Calculated properties

At the r2SCAN+rVV10 level, a 4-layer stack of WSi2N4 in AbBcBbA BcCaCcB CaAbAaC BcCaCcB stacking (atomic planes listed from the bottom, A/B/C for anions and a/b/c for cations) (remark: not checked against measurements) shows a layer-projected weight of the conduction band minimum (CBM) on layer 1 from the bottom of 0.00 %, a layer-projected weight of the conduction band minimum (CBM) on layer 2 from the bottom of 0.00 %, a layer-projected weight of the conduction band minimum (CBM) on layer 3 from the bottom of 100 % and a layer-projected weight of the conduction band minimum (CBM) on layer 4 from the bottom of 0.00 %.